Task: estimate the r2SCAN meta-GGA result for VYO4 (space group Cmcm).
Answer: energy relative to the I41/amd structure 96.68 meV/atom

Q: What does DFT-LDA give for AuCu (space group Pmma) (remark: doubtful: it includes the strain energy of another functional's geometry)?
A: The energy relative to the I41/amd structure is -22.41 meV/atom.

Task: estimate the HSE06 hybrid DFT result for SrSi2 (space group P63/mmc) (remark: doubtful: it includes the strain energy of another functional's geometry).
Answer: energy relative to the I41/amd structure 10.96 meV/atom